Formula; Symmetry; Theory; Remark; Result
monoclinic FeTa2S6; C2/m, No. 12; r2SCAN+rVV10; -; theoretical energy gap 0.0 eV
TaNbAu; P4/nmm; r²SCAN; -; volume 18 Å³/atom
K2TlCl3; Immm; r²SCAN; doubtful; directionally averaged hole effective mass (harmonic mean) 1.011 m_e
monoclinic Pb4Sn4Se2Te3S3; Pm, No. 6; r²SCAN; doubtful: it includes the strain energy of another functional's geometry; formation energy -0.4 eV/atom